HgCdSeTe (space group R3m), +1% uniaxial strain along [0001]; DFT-PBEsol; strain energy 0.495 meV atom⁻¹; uniaxial tensile stress (negative in compression) 0.555 GPa
MnP-type FeP (space group Pnma), +1% biaxial strain in the (010) plane; SevenNet-l3i5 (machine-learned potential); strain energy 1.492 meV atom⁻¹; average in-plane stress (tensile positive) 2.199 GPa
magnesium zinc oxide MgZn₃O₄ (space group P3m1), -3.6% biaxial strain in the (0001) plane; SevenNet-0 (machine-learned potential); strain energy 22.08 meV atom⁻¹; average in-plane stress (tensile positive) -8.193 GPa
Al₃InP₂As₂ (space group R3m), -2.25% biaxial strain in the (0001) plane; PET-MAD-S 1.6 (machine-learned potential); strain energy 11.61 meV atom⁻¹; average in-plane stress (tensile positive) -3.724 GPa
cadmium zinc oxide CdZn₅O₆ (space group Cm), +2.4% biaxial strain in the (100) plane, other dimensions held; DFT-PBE (remark: doubtful); strain energy 11.41 meV atom⁻¹
Mg3Y2As4 (space group P-43m), +1.5% biaxial strain in the (001) plane, other dimensions held; MACE-MPA-0 (machine-learned potential); strain energy 4.770 meV atom⁻¹; average in-plane stress (tensile positive) 1.692 GPa
cadmium magnesium zinc oxide Cd₃MgZn₂O₆ (space group P31m), +0.5% uniaxial strain along [11-20]; DFT-PBEsol; strain energy 0.075 meV atom⁻¹; uniaxial tensile stress (negative in compression) 0.377 GPa
Ni₄SiGeO₈ (space group F4̄3m), -4.5% biaxial strain in the (001) plane, other dimensions held; rigid-ion Morse (force field); strain energy 64.00 meV atom⁻¹; average in-plane stress (tensile positive) -26.28 GPa